Computed values

LaRuSi2 (P2_1/m, No. 11) was studied in r²SCAN, where its ε1 at 633 nm equals 6.5 and its imaginary part of the dielectric constant at a wavelength of 633 nm equals 16.
SrY4Zn5 (P4/mmm, No. 123) was studied in r²SCAN, where its N_4d(EF) of Sr in states/(eV·Sr atom) equals 0.66, its N_4d(EF) of Y in states/(eV·Y atom) equals 1.34 and its N_3d(EF) of Zn in states/(eV·Zn atom) equals 0.018.
Within r²SCAN, Ti2Rh9Pd (P4/mmm) is found to have a reflectivity (450 nm) of 68 %, a reflectivity (550 nm) of 70 %, a reflectivity (633 nm) of 71 % and a reflectivity (650 nm) of 70 %.
Within r²SCAN, C4Nb2TaTi (P2/m, No. 10) is found to have a product of resistivity and electron mean free path along the least favourable axis of 9.49 ×10⁻¹⁶ Ω m².